Relaxed structures from a DFT study of interstitial O near the interface of amorphous Al2O3 on amorphous SiO2

They can include metastable forms and reference structures, such as a clean host or a free molecule. Learned potentials proposed many of the starting structures, and made any amorphous part.

A periodic cell (Al52O149Si35), relaxed in r2SCAN:
236
Lattice="11 0 0 0 11 0 0 0 24.3453" pbc="T T T"
Al 5.353 0.958 0.142
Al 2.394 8.366 0.052
Al 2.499 2.873 0.155
O 2.866 6.296 0.194
Si 7.135 7.377 0.248
O 1.052 1.905 0.383
Si 8.91 5.113 0.416
O 4.204 8.647 0.359
O 4.07 2.117 0.519
Al 5.996 4.772 0.57
O 2.412 10.242 0.617
Al 0.911 0.163 0.77
Al 10.519 2.763 0.852
O 7.652 4.314 1.133
O 9.427 1.502 1.174
O 6.062 6.502 1.158
Al 9.856 7.722 1.247
O 8.093 8.264 1.263
Al 3.864 9.936 1.643
O 5.144 0.144 1.747
O 9.568 5.993 1.65
O 1.847 7.94 1.692
O 2.627 3.663 1.785
Al 2.371 6.255 1.931
O 5.436 4.059 2.059
Al 4.166 2.91 2.191
O 10.92 3.508 2.398
O 0.638 10.793 2.511
Al 8.507 1.231 2.574
O 10.512 8.482 2.628
Al 7.407 9.053 2.845
O 7.499 10.797 2.797
Al 5.412 6.735 2.891
O 5.788 8.428 2.934
Al 1.264 9.116 2.9
Al 7.131 4.076 2.99
Al 10.316 5.101 3.017
O 1.197 5.494 2.999
O 7.083 2.232 3.108
Al 1.501 3.625 3.226
O 3.672 6.389 3.163
O 3.08 9.781 3.209
Al 5.924 0.816 3.277
O 4.417 1.945 3.638
O 8.755 4.34 3.69
Al 0.328 0.789 3.929
O 1.642 1.933 3.921
O 6.367 5.585 3.881
O 9.627 1.328 3.955
O 8.379 8.368 4.118
O 10.163 6.229 4.346
Al 10.188 7.956 4.363
O 2.748 4.004 4.455
O 0.982 8.483 4.541
Al 3.866 10.184 4.729
O 5.542 10.761 4.683
Al 2.966 5.713 4.767
Al 3.164 2.272 4.995
Al 9.433 2.374 5.375
O 10.857 3.397 5.361
Al 9.123 5.164 5.366
O 0.251 10.823 5.465
O 2.997 0.461 5.613
O 4.399 5.646 5.725
Al 6.201 5.913 5.712
O 3.541 8.731 5.696
Al 7.862 8.167 5.83
O 7.961 6.35 5.948
Al 1.846 8.255 6.022
O 8.37 3.607 6.052
O 7.96 9.991 6.149
O 1.969 6.523 6.177
O 6.074 7.68 6.222
O 9.839 8.314 6.223
Al 6.476 10.96 6.237
Al 9.684 10.388 6.454
Al 1.6 0.075 6.606
O 6.532 1.605 6.59
O 9.516 1.21 6.685
O 3.58 2.897 6.683
O 10.245 5.488 6.789
Al 0.037 3.974 6.984
O 6.098 4.557 6.959
Al 4.686 8.428 7.006
Al 7.075 3.117 7.091
Al 4.345 4.551 7.199
O 5.562 9.941 7.283
O 1.64 9.449 7.403
O 1.62 4.227 7.622
O 1.269 1.433 7.664
Al 9.88 6.951 7.701
Al 1.912 5.936 7.993
Al 2.534 2.773 8.189
O 3.713 5.995 8.212
O 10.098 10.5 8.209
Al 10.509 1.318 8.277
O 10.13 3.101 8.287
O 0.479 6.938 8.569
O 8.756 8.155 8.563
O 3.943 8.793 8.625
O 8.645 5.741 8.752
O 7.365 3.284 8.895
O 4.289 3.714 8.954
Al 5.655 9.676 9.034
Al 2.327 9.307 9.11
Al 8.966 4.08 9.16
Al 8.912 9.75 9.271
Al 7.694 7.044 9.414
O 7.293 10.441 9.353
O 5.035 0.261 9.676
O 6.188 7.985 9.65
Al 5.869 3.709 9.785
O 2.003 2.708 9.881
O 2.002 5.458 9.887
Al 3.848 5.406 10.012
O 2.35 10.85 9.979
O 10.815 1.138 10.16
O 10.835 4.672 10.306
O 5.713 5.359 10.353
Al 0.654 6.638 10.438
Al 6.657 0.738 10.491
O 1.863 8.12 10.454
Al 1.555 1.289 10.79
O 8.27 1.368 10.9
O 9.554 4.194 10.905
O 9.478 10.003 10.883
Al 3.981 10.914 11.033
O 5.931 2.523 11.11
Al 1.552 4.066 11.085
O 10.28 7.434 11.147
Si 9.623 0.556 11.191
O 4.027 6.837 11.182
O 7.768 6.833 11.164
Al 5.862 7.045 11.254
O 3.305 4.154 11.659
Si 3.011 8.026 11.661
O 3.856 9.342 11.684
O 5.808 0.025 11.919
O 3.002 0.98 12.064
Si 9.048 7.253 12.122
O 0.935 2.587 12.152
O 1.085 5.574 12.179
O 7.579 4.067 12.374
Si 9.106 4.45 12.548
Si 6.386 3.032 12.626
O 10.17 0.827 12.694
O 6.009 7.819 12.829
O 9.303 5.929 13.05
O 2.301 7.674 13.066
Si 3.643 4.031 13.246
O 8.567 8.391 13.15
Si 10.837 2.168 13.306
O 5.256 3.93 13.346
Si 6.068 0.306 13.486
O 6.818 1.764 13.535
O 9.861 3.429 13.481
Si 1.724 6.22 13.522
Si 3.2 1.108 13.696
Si 7.074 8.493 13.821
O 3.082 2.691 13.995
O 2.962 5.278 14.026
O 6.861 10.091 14.142
O 4.618 0.515 14.164
O 2.096 0.21 14.445
O 0.625 6.412 14.672
O 0.208 1.844 14.834
O 7.07 7.774 15.268
Si 1.037 0.674 15.583
Si 10.983 6.542 16.14
O 0.158 10.447 16.107
O 9.795 5.463 16.404
O 10.365 8.022 16.381
O 1.82 1.303 16.823
Si 6.876 7.86 16.863
O 1.158 6.283 17.206
O 5.413 7.286 17.243
Si 10.684 9.368 17.22
O 7.079 9.435 17.322
O 8.176 1.193 17.603
O 1.702 3.746 17.649
O 7.816 6.744 17.564
Si 8.862 5.535 17.742
O 8.227 4.023 17.948
O 3.228 8.335 17.917
O 9.443 9.958 18.048
Si 1.868 2.227 18.127
Si 7.972 10.597 18.082
Si 1.864 5.25 18.211
O 3.424 5.69 18.23
Si 4.225 7.109 18.289
O 0.746 9.019 18.369
Si 8.032 2.528 18.59
O 3.304 2.013 18.846
O 9.78 6.078 18.968
Si 2.217 9.004 18.978
O 0.752 1.731 19.217
O 6.543 2.299 19.227
O 2.634 10.516 19.263
O 7.306 10.78 19.559
O 1.134 5.261 19.668
O 4.704 7.236 19.848
Si 3.341 0.795 19.919
O 9.07 2.422 19.853
O 4.847 0.414 20.21
Si 6.35 0.962 20.151
Si 10.693 5.74 20.267
O 2.326 8.108 20.328
Si 0.811 1.395 20.822
O 9.748 4.693 21.048
Si 3.644 7.496 21.06
O 2.401 1.235 21.189
Si 9.587 3.128 21.234
O -0.001 0.09 21.292
O 0.003 6.823 21.39
O 0.075 2.594 21.61
O 6.638 1.333 21.665
O 3.343 6.164 21.913
O 4.3 8.591 22.051
O 9.929 8.963 22.128
O 8.552 2.846 22.44
Si 10.127 10.502 22.547
Si 0.02 7.86 22.618
O 8.704 0.239 22.73
Si 7.722 1.51 22.833
O 1.536 8.337 22.921
O 2.488 4.023 23.251
Si 3.419 5.327 23.295
Si 5.06 9.107 23.35
O 5.136 10.68 23.372
O 6.481 8.33 23.504
O 4.955 4.878 23.584
O 8.024 6.2 23.881
O 10.858 10.49 23.969
O 10.498 7.351 24.062
O 6.873 1.711 24.19
O 10.019 4.133 24.221

A periodic cell (Al52O149Si35), relaxed in r2SCAN:
236
Lattice="11 0 0 0 11 0 0 0 24.3453" pbc="T T T"
Al 2.407 8.395 0.039
Al 5.361 0.989 0.141
Al 2.517 2.907 0.145
O 2.887 6.33 0.186
Si 7.145 7.406 0.227
O 1.07 1.943 0.369
Si 8.921 5.145 0.397
O 4.215 8.68 0.353
O 4.088 2.156 0.517
Al 6.016 4.803 0.57
O 2.416 10.274 0.599
Al 0.916 0.201 0.746
Al 10.536 2.798 0.836
O 7.671 4.34 1.122
O 9.45 1.535 1.164
O 6.086 6.532 1.154
Al 9.86 7.756 1.22
O 8.102 8.304 1.231
O 9.565 6.031 1.634
Al 3.869 9.973 1.625
O 5.149 0.18 1.744
O 1.873 7.978 1.686
O 2.653 3.713 1.767
Al 2.396 6.294 1.92
O 5.456 4.104 2.069
Al 4.185 2.952 2.186
O 10.939 3.539 2.387
O 0.637 10.846 2.49
Al 8.521 1.265 2.557
O 10.52 8.529 2.589
Al 7.411 9.093 2.809
O 7.508 10.835 2.774
Al 5.451 6.77 2.891
O 5.793 8.469 2.91
Al 1.27 9.173 2.867
Al 7.157 4.107 2.983
Al 10.339 5.143 2.983
O 1.21 5.53 2.966
O 7.101 2.269 3.095
Al 1.527 3.668 3.2
O 3.708 6.418 3.153
O 3.079 9.847 3.187
Al 5.94 0.86 3.262
O 4.437 1.993 3.636
O 8.786 4.37 3.674
Al 0.341 0.857 3.903
O 9.625 1.355 3.95
O 1.679 1.974 3.876
O 6.415 5.625 3.893
O 8.374 8.382 4.072
O 10.168 6.271 4.311
Al 10.191 7.999 4.316
O 2.766 4.047 4.441
O 0.977 8.544 4.506
Al 3.037 5.742 4.746
Al 3.875 10.261 4.695
O 5.557 10.82 4.675
Al 3.175 2.323 4.994
Al 9.141 5.188 5.331
Al 9.448 2.377 5.389
O 10.915 3.318 5.401
O 0.256 10.898 5.445
O 3.006 0.522 5.599
O 3.564 8.781 5.624
O 4.446 5.645 5.734
Al 6.244 5.928 5.729
Al 7.88 8.219 5.788
O 8.395 3.637 6.032
O 8.021 6.393 6.006
Al 1.869 8.321 5.961
O 2.027 6.582 6.099
O 6.1 7.712 6.141
O 7.972 10.041 6.105
Al 6.494 0.018 6.231
O 9.836 8.359 6.155
Al 9.697 10.43 6.422
Al 1.6 0.156 6.582
O 6.549 1.657 6.618
O 9.502 1.241 6.723
O 3.561 2.93 6.704
O 10.299 5.476 6.711
Al 4.72 8.473 6.909
Al 0.028 3.948 7.013
O 6.14 4.582 6.996
Al 7.144 3.152 7.134
Al 4.38 4.529 7.208
O 5.583 9.967 7.249
O 1.684 9.518 7.333
O 1.607 4.255 7.645
Al 9.814 6.929 7.564
O 1.278 1.457 7.709
Al 1.932 5.982 7.838
O 3.719 5.935 8.211
O 10.116 10.482 8.168
Al 10.506 1.318 8.32
Al 2.521 2.816 8.269
O 10.168 3.123 8.362
O 0.464 7.047 8.371
O 8.738 8.13 8.48
O 3.978 8.745 8.539
O 8.757 5.714 8.777
O 7.403 3.291 8.934
O 4.285 3.66 8.997
Al 2.403 9.379 8.996
Al 5.684 9.612 8.994
Al 8.897 9.729 9.188
Al 9.019 4.054 9.335
O 7.288 10.42 9.294
Al 7.758 7.008 9.418
O 6.228 7.933 9.624
O 5.015 0.102 9.733
O 2.071 5.652 9.711
Al 5.897 3.643 9.819
O 1.932 2.713 9.975
O 2.396 10.837 9.966
Al 3.881 5.316 10.059
O 10.793 1.03 10.173
Al 0.538 6.99 10.161
O 0.793 5.184 10.315
O 1.85 8.219 10.29
O 5.7 5.286 10.401
Al 6.628 0.641 10.522
Al 1.546 1.198 10.799
O 9.46 9.878 10.806
O 8.244 1.237 10.925
O 9.657 4.071 10.944
O 5.917 2.42 11.106
O 4.034 6.872 11.069
Al 3.987 10.791 11.128
Si 9.596 0.416 11.195
O 7.767 6.764 11.16
Al 5.877 6.999 11.234
O 10.256 7.383 11.187
Al 1.427 3.83 11.417
Si 2.905 7.933 11.577
O 3.228 4.249 11.666
O 3.624 9.287 11.9
O 5.768 10.912 11.958
O 3.054 0.97 12.059
O 0.868 2.263 12.218
Si 9.033 7.109 12.17
O 7.514 4.051 12.365
Si 9.108 4.284 12.442
Si 6.389 2.969 12.621
O 1.935 7.237 12.646
O 10.083 0.586 12.729
O 0.911 4.765 12.834
O 5.993 7.786 12.804
O 9.296 5.769 13.037
O 8.556 8.27 13.181
Si 10.691 1.958 13.348
O 5.226 3.844 13.317
Si 3.637 4.064 13.27
O 9.662 3.169 13.444
Si 6.046 0.256 13.518
O 6.822 1.694 13.521
Si 1.625 5.947 13.617
Si 3.186 1.129 13.691
Si 7.056 8.43 13.823
O 3.017 2.718 13.962
O 3.095 5.356 14.089
O 4.605 0.545 14.193
O 6.84 10.03 14.157
O 2.085 0.223 14.437
O 0.693 6.505 14.792
O 0.073 1.698 14.885
O 7.027 7.725 15.275
Si 1.035 0.626 15.605
Si 10.975 6.549 16.222
O 0.255 10.357 16.176
O 9.803 5.445 16.439
O 10.304 8.002 16.479
O 1.827 1.329 16.8
Si 6.863 7.84 16.869
O 1.132 6.301 17.311
O 5.393 7.287 17.251
Si 10.674 9.345 17.292
O 7.09 9.416 17.324
O 8.142 1.192 17.612
O 7.795 6.724 17.579
O 1.708 3.757 17.66
Si 8.847 5.52 17.759
O 3.194 8.322 17.922
O 8.2 4.016 17.956
Si 1.866 2.231 18.117
O 9.44 9.999 18.08
Si 7.953 10.595 18.092
Si 1.858 5.243 18.267
O 3.416 5.689 18.291
Si 4.211 7.112 18.301
O 0.703 8.984 18.468
Si 8.007 2.526 18.598
O 3.297 2.008 18.847
O 9.759 6.056 18.995
Si 2.202 8.994 18.999
O 0.742 1.727 19.196
O 6.521 2.299 19.242
O 2.63 10.51 19.247
O 7.274 10.775 19.565
O 1.117 5.21 19.719
O 4.722 7.273 19.849
Si 3.326 0.789 19.917
O 9.051 2.431 19.861
O 4.827 0.417 20.24
Si 6.331 0.963 20.165
Si 10.677 5.726 20.289
O 2.336 8.111 20.351
Si 0.792 1.398 20.802
O 9.722 4.702 21.09
Si 3.667 7.519 21.063
O 2.376 1.222 21.182
Si 9.58 3.131 21.24
O 10.958 0.106 21.268
O 0.007 6.828 21.389
O 0.078 2.608 21.591
O 6.635 1.344 21.674
O 3.379 6.186 21.913
O 4.303 8.628 22.05
O 9.93 8.967 22.128
O 8.571 2.83 22.461
Si 10.115 10.509 22.536
Si 0.031 7.871 22.608
O 8.68 0.216 22.742
Si 7.722 1.505 22.841
O 1.541 8.36 22.914
O 2.503 4.054 23.241
Si 3.44 5.352 23.293
Si 5.069 9.14 23.343
O 5.142 10.712 23.373
O 6.485 8.355 23.485
O 4.972 4.896 23.59
O 8.03 6.225 23.861
O 10.866 10.52 23.948
O 10.515 7.357 24.052
O 6.887 1.724 24.204
O 10.038 4.17 24.21

A periodic cell (Al52O149Si35, net moment 2 μB), relaxed in r2SCAN:
236
Lattice="11 0 0 0 11 0 0 0 24.3453" pbc="T T T"
Al 2.417 8.296 0.077
Al 5.353 0.923 0.176
Al 2.53 2.874 0.187
O 2.881 6.245 0.194
Si 7.156 7.348 0.236
O 1.104 1.888 0.431
Si 8.951 5.089 0.414
O 4.233 8.57 0.357
O 4.078 2.097 0.575
Al 6.033 4.738 0.559
O 2.459 10.154 0.674
Al 0.99 0.129 0.767
Al 10.559 2.749 0.854
O 7.69 4.294 1.135
O 9.432 1.522 1.168
O 6.092 6.468 1.154
Al 9.87 7.707 1.241
O 8.103 8.236 1.259
O 9.633 5.967 1.642
O 1.843 7.843 1.709
Al 3.942 9.828 1.698
O 5.16 0.105 1.777
O 2.65 3.709 1.816
Al 2.409 6.16 1.937
O 5.47 4.032 2.054
Al 4.182 2.911 2.231
O 10.985 3.549 2.378
O 0.677 10.761 2.498
Al 8.517 1.22 2.56
O 10.507 8.491 2.614
Al 7.402 9.045 2.821
O 7.515 10.785 2.797
Al 5.421 6.725 2.869
O 5.76 8.437 2.867
Al 1.293 9.077 2.885
Al 7.147 4.047 2.985
Al 10.333 5.088 3.044
O 7.099 2.211 3.13
O 1.311 5.476 3.194
O 3.707 6.345 3.153
O 3.116 9.704 3.25
Al 5.937 0.786 3.306
Al 1.517 3.571 3.296
O 4.446 1.925 3.662
O 8.77 4.331 3.676
Al 0.345 0.735 3.914
O 9.672 1.341 3.91
O 1.662 1.879 3.938
O 6.348 5.566 3.883
O 8.344 8.364 4.111
O 10.138 6.254 4.317
Al 10.167 7.981 4.352
O 2.816 3.918 4.495
O 0.965 8.492 4.526
Al 2.8 5.677 4.684
O 5.546 10.749 4.726
Al 3.893 10.094 4.794
Al 3.205 2.196 5.021
Al 9.476 2.409 5.312
O 10.905 3.454 5.296
Al 9.118 5.191 5.36
O 0.234 10.8 5.451
O 3.006 0.41 5.635
O 4.305 5.585 5.707
Al 6.221 5.896 5.687
Al 7.821 8.173 5.829
O 3.516 8.658 5.756
O 7.955 6.36 5.939
O 8.408 3.611 6.015
Al 1.803 8.236 6.013
O 1.867 6.492 6.082
O 6.027 7.628 6.178
O 9.83 8.341 6.197
O 7.926 9.988 6.162
Al 6.431 10.934 6.323
Al 9.652 10.399 6.433
Al 1.578 0.032 6.594
O 9.514 1.238 6.617
O 6.557 1.574 6.738
O 3.608 2.831 6.769
O 6.112 4.483 6.816
O 10.248 5.536 6.757
Al 0.043 4.035 6.937
Al 7.179 3.108 7.135
Al 4.613 8.21 7.111
Al 4.41 4.457 7.217
O 5.515 9.819 7.284
O 1.608 9.433 7.409
O 1.219 1.424 7.598
O 1.659 4.272 7.554
O 3.849 6.313 7.69
Al 9.895 6.988 7.699
Al 1.977 5.992 7.918
Al 2.385 2.728 8.095
Al 10.457 1.357 8.231
O 10.172 3.142 8.23
O 10.055 10.553 8.18
O 0.551 6.993 8.502
O 8.764 8.22 8.523
O 3.897 8.789 8.711
O 8.724 5.827 8.76
O 7.492 3.425 8.884
O 4.479 4.03 9.011
Al 5.609 9.659 9.038
Al 2.279 9.312 9.135
Al 9.209 4.212 9.308
Al 8.892 9.795 9.263
Al 7.748 7.11 9.422
O 7.247 10.412 9.379
O 6.165 7.939 9.611
O 5.01 0.275 9.677
O 2.279 5.567 9.736
O 2.046 2.734 9.814
Al 6.082 3.829 9.857
O 10.98 4.828 10.03
O 2.312 10.878 9.964
O 10.8 1.197 10.106
Al 3.942 5.267 10.394
Al 0.67 6.643 10.373
Al 6.628 0.74 10.506
O 1.855 8.131 10.482
O 5.789 5.367 10.641
Al 1.531 1.331 10.764
O 9.525 10.033 10.848
O 8.243 1.337 10.867
Al 1.477 4.113 10.959
O 9.15 4.087 11.043
Al 3.946 10.928 11.03
O 10.309 7.467 11.105
Si 9.625 0.592 11.153
O 6.019 2.625 11.171
O 7.798 6.96 11.165
O 4.058 6.863 11.283
Al 5.915 7.099 11.307
O 3.232 4.131 11.68
Si 2.996 8.042 11.693
O 3.816 9.374 11.721
O 5.756 0.064 11.931
O 1.111 5.639 12.038
O 2.949 0.99 12.059
O 0.899 2.663 12.067
Si 9.103 7.29 12.119
O 10.182 0.883 12.643
Si 8.976 4.46 12.601
Si 6.327 3.07 12.758
O 7.428 4.205 12.897
O 6.046 7.887 12.86
O 9.319 5.957 13.016
O 2.274 7.676 13.093
O 8.627 8.434 13.162
Si 10.819 2.238 13.263
Si 3.486 3.953 13.302
O 5.072 3.818 13.44
Si 6.024 0.31 13.506
O 9.864 3.488 13.508
Si 1.637 6.23 13.47
O 6.767 1.755 13.593
Si 3.126 1.048 13.701
Si 7.136 8.533 13.839
O 2.901 2.619 14.021
O 2.792 5.216 14.024
O 4.559 0.499 14.168
O 6.864 10.121 14.154
O 2.043 0.121 14.443
O 0.514 6.42 14.597
O 0.215 1.844 14.774
O 7.132 7.803 15.282
Si 0.984 0.659 15.553
Si 10.929 6.541 16.095
O 0.077 10.465 16.109
O 9.745 5.47 16.396
O 10.335 8.024 16.376
O 1.774 1.287 16.796
Si 6.87 7.871 16.866
O 1.138 6.263 17.123
O 5.393 7.302 17.203
Si 10.653 9.365 17.221
O 7.054 9.443 17.342
O 8.164 1.189 17.626
O 1.694 3.741 17.611
O 7.779 6.746 17.595
Si 8.833 5.539 17.747
O 3.215 8.345 17.91
O 8.21 4.024 17.966
Si 1.85 2.221 18.09
O 9.42 9.937 18.078
Si 7.957 10.593 18.102
Si 1.844 5.253 18.151
O 3.402 5.698 18.174
Si 4.21 7.111 18.255
O 0.736 9.014 18.354
Si 8.02 2.529 18.606
O 3.29 1.996 18.801
O 9.764 6.084 18.964
Si 2.203 9.003 18.976
O 0.738 1.759 19.201
O 6.536 2.301 19.257
O 2.612 10.514 19.274
O 1.125 5.281 19.617
O 7.291 10.775 19.58
O 4.692 7.212 19.818
Si 3.328 0.803 19.9
O 9.061 2.423 19.867
O 4.83 0.428 20.216
Si 6.34 0.959 20.17
Si 10.692 5.746 20.249
O 2.328 8.105 20.327
Si 0.803 1.413 20.802
O 9.76 4.696 21.046
Si 3.65 7.48 21.043
O 2.394 1.266 21.168
Si 9.576 3.134 21.244
O 0.002 0.094 21.255
O 0.013 6.825 21.377
O 0.06 2.588 21.622
O 6.633 1.301 21.691
O 3.36 6.146 21.908
O 4.325 8.566 22.036
O 9.962 8.976 22.133
O 8.528 2.86 22.445
Si 10.161 10.519 22.534
Si 0.041 7.856 22.612
O 8.739 0.255 22.746
Si 7.725 1.504 22.847
O 1.562 8.301 22.941
O 2.525 3.987 23.251
Si 3.449 5.297 23.281
Si 5.071 9.069 23.348
O 5.134 10.642 23.408
O 6.5 8.3 23.492
O 4.986 4.856 23.577
O 8.055 6.171 23.882
O 10.93 10.527 23.936
O 10.499 7.349 24.05
O 6.87 1.688 24.207
O 10.058 4.11 24.211

A periodic cell (Al52O149Si35, charge -2), relaxed in r2SCAN:
236
Lattice="11 0 0 0 11 0 0 0 24.3453" pbc="T T T"
Al 2.405 8.294 0.105
Al 5.366 0.895 0.179
Al 2.51 2.829 0.19
O 2.877 6.215 0.227
Si 7.135 7.288 0.296
O 1.08 1.845 0.44
O 4.223 8.554 0.36
Si 8.914 5.02 0.457
O 4.071 2.054 0.552
Al 6 4.681 0.602
O 2.462 10.141 0.678
Al 0.976 0.087 0.802
Al 10.523 2.672 0.9
O 9.412 1.427 1.203
O 7.655 4.235 1.176
O 6.052 6.407 1.181
Al 9.834 7.644 1.297
O 8.073 8.165 1.325
O 9.602 5.901 1.669
O 1.814 7.823 1.718
Al 3.939 9.788 1.732
O 5.163 0.062 1.759
O 2.624 3.624 1.814
Al 2.363 6.14 1.978
O 5.425 3.988 2.089
Al 4.154 2.845 2.236
O 10.907 3.433 2.434
O 0.634 10.682 2.515
Al 8.502 1.153 2.615
O 10.475 8.404 2.678
O 7.516 10.705 2.836
Al 5.395 6.648 2.92
O 5.718 8.362 2.864
Al 1.256 9.006 2.946
Al 7.366 8.964 2.927
Al 7.123 3.992 3.043
O 7.064 2.152 3.073
Al 10.296 5.014 3.081
O 1.193 5.394 3.065
O 3.666 6.274 3.207
Al 5.918 0.738 3.315
Al 1.48 3.529 3.279
O 3.077 9.628 3.253
O 4.411 1.847 3.65
O 8.741 4.245 3.751
Al 0.314 0.671 3.939
O 1.633 1.809 3.878
O 6.356 5.515 3.907
O 9.638 1.269 3.977
O 8.293 8.217 4.189
O 10.129 6.146 4.385
Al 10.136 7.876 4.425
O 2.754 3.851 4.488
O 0.944 8.408 4.576
O 5.507 10.572 4.592
Al 2.942 5.578 4.818
Al 3.863 9.975 4.814
Al 3.131 2.079 4.976
Al 9.497 2.277 5.438
O 10.937 3.295 5.421
Al 9.131 5.075 5.462
O 0.212 10.75 5.477
O 2.947 0.304 5.583
O 4.388 5.389 5.767
Al 6.205 5.783 5.766
O 3.493 8.539 5.751
O 7.945 6.225 6.02
Al 7.844 8.041 5.987
O 6.635 1.489 6.122
O 1.916 6.39 6.104
Al 1.787 8.137 6.068
O 7.953 9.88 6.14
Al 6.465 10.808 6.131
O 8.49 3.499 6.169
O 9.845 8.256 6.234
O 6.027 7.516 6.322
Al 9.667 10.277 6.492
Al 1.562 10.974 6.624
O 3.565 2.616 6.711
O 9.501 1.122 6.753
O 6.192 4.263 6.803
O 10.281 5.448 6.828
Al 4.472 4.125 7.018
Al 7.149 2.811 7.074
Al 0.046 3.928 7.057
O 5.431 9.84 7.096
Al 4.559 8.175 7.172
O 1.607 9.38 7.427
O 1.697 4.214 7.592
O 1.218 1.346 7.664
Al 9.873 6.858 7.834
Al 2 5.964 7.968
O 3.752 6.659 7.963
Al 2.42 2.676 8.163
O 10.038 10.363 8.236
Al 10.448 1.229 8.357
O 10.188 3.06 8.407
O 8.51 8.035 8.402
O 0.569 6.972 8.534
O 3.929 9.036 8.704
O 6.808 2.583 8.82
O 4.328 4.069 8.808
O 8.839 5.711 8.915
Al 5.564 9.896 8.855
O 7.231 10.669 8.941
Al 2.295 9.354 9.166
Al 8.675 9.661 9.158
Al 7.497 6.829 9.407
O 4.962 0.473 9.521
O 6.085 5.653 9.523
Al 4.213 5.905 9.532
Al 9.651 4.3 9.625
O 6.231 8.346 9.635
Al 5.95 3.871 9.667
O 2.441 5.599 9.761
O 2.063 2.682 9.871
Al 6.685 1.064 10.012
O 2.327 10.877 10.043
O 10.784 0.983 10.176
O 0.184 4.842 10.185
Al 0.696 6.633 10.428
O 1.969 8.128 10.509
O 8.237 1.398 10.735
O 9.14 9.952 10.804
Al 1.517 1.308 10.867
Al 1.753 4.249 10.863
Al 4.064 0.013 10.985
O 8.704 4.024 11.022
O 10.272 7.521 10.989
Si 9.472 0.484 11.13
O 4.359 6.905 11.1
O 7.664 7.098 11.187
O 5.871 3.225 11.276
Al 5.93 7.877 11.32
O 4.117 9.323 11.513
Si 3.2 8.01 11.609
O 5.839 0.333 11.709
O 3.115 3.981 11.919
Si 9.089 7.303 12.035
O 3.018 0.935 12.108
O 1.253 5.86 12.057
O 0.838 2.397 12.166
Si 8.854 4.447 12.555
O 9.927 0.742 12.666
O 9.422 5.927 12.829
Si 6.208 3.438 12.855
O 6.088 8.284 12.969
O 2.658 7.682 13.102
Si 10.658 2.089 13.227
O 7.365 4.495 13.167
O 8.738 8.41 13.187
Si 6.138 0.522 13.298
O 9.743 3.393 13.4
O 6.687 2.023 13.51
Si 3.395 3.956 13.474
Si 1.754 6.358 13.496
Si 3.222 1.024 13.732
O 4.984 4.062 13.701
Si 7.305 8.819 13.843
O 7.162 10.448 13.952
O 4.689 0.431 14.059
O 2.986 2.548 14.211
O 2.631 5.194 14.219
O 2.139 0.106 14.517
O 0.582 6.755 14.559
O 0.083 1.709 14.753
O 7.205 8.137 15.315
Si 1.008 0.662 15.533
Si 10.97 6.661 16.042
O 0.192 10.433 16.17
O 9.809 5.547 16.337
O 10.296 8.073 16.478
O 1.72 1.38 16.782
Si 6.911 7.999 16.875
O 1.176 6.339 17.07
O 5.434 7.41 17.216
Si 10.687 9.406 17.292
O 7.81 6.809 17.519
O 7.081 9.529 17.469
O 8.186 1.271 17.63
O 1.674 3.815 17.636
Si 8.878 5.616 17.675
O 8.249 4.101 17.919
O 3.237 8.397 17.954
Si 1.825 2.285 18.078
Si 1.862 5.338 18.114
O 3.432 5.753 18.129
O 9.476 10.052 18.135
Si 8.007 10.692 18.154
Si 4.245 7.161 18.251
O 0.739 9.007 18.448
Si 8.04 2.622 18.583
O 3.272 2.042 18.775
O 9.771 6.138 18.935
Si 2.221 9.028 19.03
O 0.735 1.811 19.212
O 6.554 2.408 19.243
O 2.616 10.549 19.309
O 1.155 5.413 19.591
O 7.354 10.907 19.634
O 9.073 2.506 19.849
O 4.709 7.197 19.826
Si 3.331 0.862 19.883
O 4.848 0.512 20.163
Si 6.35 1.07 20.164
Si 10.705 5.823 20.222
O 2.366 8.124 20.372
Si 0.81 1.454 20.808
O 9.807 4.747 21.026
Si 3.678 7.46 21.066
O 2.409 1.332 21.159
Si 9.583 3.193 21.238
O 0.035 0.119 21.261
O 10.985 6.891 21.373
O 0.049 2.612 21.634
O 6.596 1.407 21.693
O 3.374 6.132 21.937
O 4.364 8.543 22.049
O 9.942 9.019 22.139
O 8.507 2.933 22.418
Si 10.161 10.562 22.531
Si 0.001 7.886 22.643
O 8.75 0.338 22.694
Si 7.715 1.569 22.834
O 1.532 8.292 22.977
O 2.51 3.965 23.265
Si 3.44 5.272 23.316
Si 5.093 9.038 23.375
O 5.198 10.611 23.395
O 6.505 8.243 23.535
O 4.974 4.81 23.598
O 8.03 6.111 23.924
O 10.922 10.543 23.932
O 10.434 7.377 24.069
O 6.863 1.709 24.196
O 10.02 4.036 24.254
